Computed values

Formula & Case & Functional & Remark & Result \\
\hline
Mo(110), with half a layer of O in threefold hollows (2×1) & surface Mo atom (bonded to H, O and 10 Mo, and to Cl of the adsorbate; 1.1 Å below the adsorbate-free surface's top heavy atom) beside reacted HCl (split into Cl (on Mo) and H (on Mo)), coverage 0.89 per nm² & r2SCAN ΔSCF on r2SCAN+rVV10 geometries & other products may be lower & core-level Mo 3d5/2 binding energy (from the Fermi level, calibrated to one measured line) 228.27 eV; core-level Mo 3d5/2 binding-energy shift (relative to the substrate's own line) 0.38 eV; initial-state part of the Mo 3d5/2 shift (relative to the substrate's own line) 0.52 eV; final-state (screening) part of the Mo 3d5/2 shift (relative to the substrate's own line) -0.14 eV \\
a-HfO2 (6.7 OH/nm²) & reaction O-[C3H9Si]* + HfCp2Me2 → O-Hf(C5H5)2Me* + [C3H9Si]Me (HfCp2Me2 = bis(cyclopentadienyl)dimethylhafnium) at a full inhibitor layer of (dimethylamino)trimethylsilane (bound by SiMe3(NMe2) + H* → SiC3H9* + C2H7N; 2.5 per nm²), less one molecule per cell,, in-plane cell area 1.19 nm² & optB88-vdW//r2SCAN+rVV10 & not checked against measurements; one patch of a glass that a learned potential made & reaction energy (from the separated reactants to the adsorbed products) -0.07 eV; reaction energy (from the separated reactants to the separated products) -1.05 eV \\
amorphous In-Ga oxide (In:Ga = 2:1) & O atom (neighbours Ga at 1.86 Å (which has 3 O), In at 2.09 Å (6 O), In at 2.29 Å (5 O), In at 2.37 Å (6 O); 2.78 Å from the defect) at an O vacancy (charge +1; the missing O was bonded to 1 In and 2 Ga; nearest metals Ga at 1.8 Å, Ga at 2.1 Å, In at 2.3 Å, In at 3.1 Å and In at 3.5 Å) & LAK on r2SCAN geometries & not checked against measurements; a learned potential made the glass; it may ionize in a larger cell; this form is never the stable one in HSE06 & isotropic ¹⁷O hyperfine coupling -50.8 MHz; principal ¹⁷O hyperfine value (smallest in size) -39.4 MHz; principal ¹⁷O hyperfine value (middle in size) -39.9 MHz; principal ¹⁷O hyperfine value (largest in size) -73.2 MHz \\
reaction Ru(C2H5)Cp(CO)2* → Ru(C2H5)Cp(CO)* + CO* on Ru(0001) precovered with 1.3 (Cp) per nm² & slab cell with a surface area of 1.59 nm² & RPBE//rev-vdW-DF2 & - & activation barrier from the adsorbed reactant 0.12 eV; energy of the transition state relative to the gas-phase reactant -0.08 eV; energy of the transition state less that on the clean surface, both relative to the gas 0.21 eV \\
amorphous InGaZnO4 with 6.9 OH per nm² & reaction O-SiH2(NEt2)* + H2O → O-SiH2(OH)* + HNEt2 (co-reactant's ligand exchange; following O-H* + SiH2(NEt2)2 → O-SiH2(NEt2)* + HNEt2; the grafted Si is bonded to one O of the surface), 1.16 nm² cell & transition-state theory on ωB97M-V//r2SCAN+rVV10 & r2SCAN+rVV10 missed its lab check on barriers; a lower path may exist; one patch of a glass that a learned potential made & log10 of the rate constant of crossing the barrier in s⁻¹ (from the adsorbed state, 300 °C) 4.0; log10 of the rate constant of crossing the barrier in s⁻¹ (from the adsorbed state, 400 °C) 5.1 \\
β-gallium oxide & native oxygen interstitial neighboring a native oxygen interstitial, charge +2, at a 3-fold site of O, C1 symmetry, local vibrational mode: the highest of 2, shared by the defect's O and O & HSE06 at r2SCAN's lattice & its lab check passed, but had no case like this & harmonic wavenumber 1073 cm-1 \\
magnesium- and silicon-codoped wurtzite AlN, with 16.7% and 16.7% of cation sites occupied, respectively & fully relaxed, single Al32Mg8Si8N48 SQS & LDA & the same calculation in r2SCAN+rVV10 missed its lab check & electromechanical coupling kt² 7.9 % \\
CH3C(C)(CH2)NH2* dissociation into CH3C(CH2)NH2* and C* on Co(0001) & - & RPBE//rev-vdW-DF2 & not checked against measurements & reaction energy (each species adsorbed separately) 0.18 eV \\